Calculated properties

formula; symmetry; case; method; total spin population on the Ir atoms [electrons]; total spin population on the N atoms [electrons]; total spin population on the Si atoms [electrons]
β-Si3N4; P63/m; Ir on Si's site, charge 0, spin 1/2, about Cs symmetry; HSE06; 0.57; 0.38; 0.05